DFT results

crystal & space group & functional & calculated direct band gap [eV] \\
\hline
calcium antimonide & No. 62 & HSE06 & 1.42 \\